{"formula": "(100)-oriented BiPd8Pt2 surface", "sg": "C2/m", "case": "slab thickness = 6.9 Å", "xc": "DFT (LDA)", "density of states N(E) averaged over approximately EF ± 0.2 eV [states/eV per atom]": 1.390}
{"formula": "NiPd7Cu4Sn4", "sg": "P-43m", "xc": "DFT-PBEsol", "volume [Å³/atom]": 14.9}
{"formula": "(110)-oriented Mo5Nb4Ti surface", "sg": "P4/mmm", "case": "slab thickness = 6.8 Å", "xc": "hybrid DFT (HSE06)", "theoretical band-gap energy [eV]": 0.00}
{"formula": "Zn2RuTi3", "case": "(101)-oriented slab, t_film ≈ 9 Å, surface ∥ parent {310}_cubic, outermost Ti → Nb", "xc": "DFT-PBEsol", "net spin moment [μB/atom]": 0.10}
{"formula": "K2Rb2CdP2", "sg": "R3m", "xc": "PET-OMat-S (machine-learned potential)", "volume [Å³/atom]": 39.3}
{"formula": "Mo3NbS4Se4", "sg": "Cm", "case": "atomically thin sheet, 2 monolayers", "xc": "DFT (r2SCAN)", "theoretical band-gap energy [eV]": 0.00}
{"formula": "(100)-oriented TaNa2RbSe4 surface", "sg": "I-42m", "case": "slab thickness = 7.5 Å", "xc": "hybrid DFT (HSE06)", "average nearest-neighbor distance [Å]": 2.637, "distance between the top and bottom atomic planes of the slab [Å]": 6.840, "separation of the closest pair of atoms [Å]": 2.363}
{"formula": "(0001)-oriented hexagonal LaH3O3 surface", "case": "slab thickness = 7.6 Å", "xc": "DFT-PBEsol", "surface energy γ [J/m2]": 0.58}
{"formula": "Ta15Pb2O32", "sg": "R-3", "xc": "DFT-PBEsol", "density of states N(E) averaged over approximately EF ± 0.4 eV [states/eV per atom]": 0.176, "frequency of the highest optical mode at Γ in the computed cell [cm-1]": 895.5}
{"formula": "(100)-oriented Al4GaP4As surface", "sg": "Imm2", "case": "slab thickness = 3.9 Å", "xc": "TASK", "EA [eV]": 3.12}
{"formula": "Au2Ca2Ba", "sg": "Cmc21", "case": "neutral Au vacancy (7-fold site), 30-atom simulation cell", "xc": "vdW-DF3-opt2", "density of states N(E) averaged over approximately EF ± 0.4 eV [states/eV per atom]": 0.739}
{"formula": "CoTa2Si2", "sg": "C2/m", "xc": "SevenNet-0 (machine-learned potential)", "formation energy [eV/atom]": -0.66}
{"formula": "Ga2Co2V3", "sg": "R-3m", "xc": "PBEsol+DMFT", "maximum dynamically screened moment of a d shell in the paramagnetic state [μB]": 0.453, "instantaneous d-shell moment (maximum over sites) [μB]": 1.889}
{"formula": "AuAg5Te8", "sg": "I-4", "case": "neutral Ag vacancy (next to 4 Te), 28-atom cell", "xc": "DFT (r2SCAN)", "mean radial displacement of the defect's first coordination shell (positive outward) [Å]": 0.054, "largest displacement of a host atom [Å]": 0.153}
{"formula": "TiZn", "sg": "P4/mmm", "case": "Ta substituting for Ti, 1 in 16", "xc": "rVV10", "density of states N(E) averaged over approximately EF ± 0.4 eV [states/eV per atom]": 0.988}
{"formula": "Cd4Sn5GeO16", "sg": "P-1", "case": "neutral O vacancy (site 5 of 8), 26-atom cell, from the pure elements", "xc": "SevenNet-0+D3(BJ) (machine-learned potential)", "E_form [eV]": 2.89}
{"formula": "VMnGa", "sg": "I4mm", "xc": "DFT (r2SCAN)", "density of states N(E) averaged over approximately EF ± 0.4 eV [states/eV per atom]": 0.768}
{"formula": "Zn12In", "sg": "C2/m", "case": "neutral Zn vacancy (site 3 of 3), 26-atom cell", "xc": "r²SCAN+SOC", "density of states N(E) averaged over approximately EF ± 0.4 eV [states/eV per atom]": 0.316}
{"formula": "(100)-oriented Al2GaN3 surface", "sg": "I-4m2", "case": "slab thickness = 6.3 Å", "xc": "DFT-PBEsol", "EA [eV]": 3.62}
{"formula": "CdSr2TeO6", "sg": "C2/m", "case": "neutral O vacancy (3-fold site), 30-atom supercell, elemental reference states", "xc": "MACE-MPA-0+D3(BJ) (machine-learned potential)", "E_form [eV]": 3.24}
{"formula": "zinc indium selenide", "sg": "P-42m", "case": "P on the Se site, substituted fraction x = 1/16", "xc": "DFT (r2SCAN)", "theoretical largest energy gap near the Fermi level [eV]": 0.892, "theoretical highest occupied to lowest unoccupied eigenvalue gap [eV]": 0.892, "experiment": "undoped ZnIn2Se4 (defect chalcopyrite, I-4): band gap = 1.82 eV (298 K)"}
{"formula": "In7P3As3Sb", "sg": "Imm2", "case": "neutral In vacancy (site 5 of 7), 28-atom supercell, elemental reference states", "xc": "DFT (r2SCAN)", "E_form [eV]": 4.38}
{"formula": "Pd6Ge2Sb", "sg": "P-62m", "xc": "HSE03", "theoretical band-gap energy [eV]": 0.00}
{"formula": "Pd4ScBa2Sb3", "sg": "P-4m2", "case": "neutral Pd vacancy (site 2 of 3), 30-atom simulation cell", "xc": "optB88-vdW", "density of states N(E) averaged over approximately EF ± 0.4 eV [states/eV per atom]": 0.569}
{"formula": "(110)-oriented Al2Zn2Ca surface", "sg": "P4/nmm", "case": "slab thickness = 6.2 Å", "xc": "DFT (r2SCAN)", "E_vac − EF [eV]": 3.76}
{"formula": "TaHf7C6N2", "sg": "Cm", "case": "neutral Hf vacancy (site 1 of 7), 48-atom simulation cell", "xc": "WC", "density of states N(E) averaged over approximately EF ± 0.4 eV [states/eV per atom]": 0.191}
{"formula": "Al2Ni3", "sg": "Fdd2", "xc": "MACE-MPA-0 (machine-learned potential)", "Hill-averaged shear modulus GH [GPa]": 64.60, "Hill Young's modulus EH [GPa]": 170.7, "isotropic Poisson ratio (VRH)": 0.321, "longitudinal sound velocity vl (polycrystalline) [km/s]": 6.158, "vt (polycrystal) [km/s]": 3.160, "θD from the mean sound velocity [K]": 462.7}
{"formula": "(110)-oriented ZnMgS2 surface", "sg": "I-42d", "case": "slab thickness = 5.9 Å", "xc": "BLYP", "EA [eV]": 2.70}
{"formula": "iridium pernitride", "sg": "P21/c", "case": "Sb on the Ir site, substituted fraction x = 1/16", "xc": "r²SCAN+D3(BJ)-ATM", "substitution energy [eV]": 1.80}
{"formula": "CsVSe3", "sg": "C2221", "case": "neutral Se vacancy (next to 2 V), 40-atom cell", "xc": "DFT (r2SCAN)", "mean radial displacement of the defect's first coordination shell (positive outward) [Å]": 0.378, "largest displacement of a host atom [Å]": 0.538}
{"formula": "ZnMg3O4", "sg": "Cm", "case": "Au on the Mg site (site 1 of 3), substituted fraction x = 1/12", "xc": "DFT (LDA)", "M_tot per cell [μB]": 1, "maximum atom-resolved spin moment [μB]": 0.385}
{"formula": "TaRuO4", "sg": "I41md", "xc": "DFT-PBEsol", "remark": "doubtful", "c44 [GPa]": 105.5, "isotropic Poisson ratio (VRH)": 0.325, "longitudinal sound velocity vl (polycrystalline) [km/s]": 6.795, "vt (polycrystal) [km/s]": 3.460, "θD from the mean sound velocity [K]": 518.5}